LiAgS in Cmme
functional: r2SCAN
mean Bader charge (Li): 0.89 e
mean Bader charge (Ag): 0.30 e
mean Bader charge (S): -1.19 e